DFT results

tetragonal Ca4In2O (I41/amd, #141), (001) slab, 20.5 Å film
functional: HSE06
remark: doubtful: it includes the strain energy of another functional's geometry
specific surface energy: 0.78 J/m²

orthorhombic NaAlP2S6 (Fdd2, #43), neutral aluminum vacancy defect (Vac_{Al}), 40-atom cell
functional: HSE06
calculated largest energy gap near the Fermi level: 1.859 eV
calculated E_gap (HOMO-LUMO): 0.842 eV
total spin magnetic moment of the cell: 1 μ_B
maximum local spin moment: 0.191 μ_B

rhombohedral Mn3Co3Si2 (R3m, #160)
functional: PBEsol
ΔHf: -0.44 eV atom⁻¹

monoclinic MgBrAt (C2/m, #12), sheet, 1 layer
functional: HSE06+D3
energy of cleavage: 0.14 J/m²

orthorhombic Hf3Zr2TiAg6 (Cmm2, #35)
functional: PET-OMat-S (machine-learned potential)
bulk modulus B: 107 GPa

K4H2ClBr (P2/m), neutral H vacancy (site 2 of 2), 32-atom cell
functional: r2SCAN
mean radial shift ⟨Δr⟩ of the defect's first neighbours (negative if inward): 0.096 Å
maximum change in position of a host atom: 0.113 Å

tetragonal CrPt6Sb (P4/mmm, #123), neutral platinum vacancy defect (Vac_{Pt}) (next to 2 Cr, 8 Pt and 2 Sb), 32-atom cell
functional: HSE06
DOS within ~0.4 eV of EF: 0.423 states/eV per atom
spin polarization ratio near the Fermi energy: 18.61 %
total spin magnetic moment of the cell: 17.06 μ_B
maximum local spin moment: 3.431 μ_B

tetragonal TiV2Cr (P4/mmm, #123), (110) slab, 4.1 Å film
functional: PET-OMat-S (machine-learned potential)
specific surface energy: 2.16 J/m²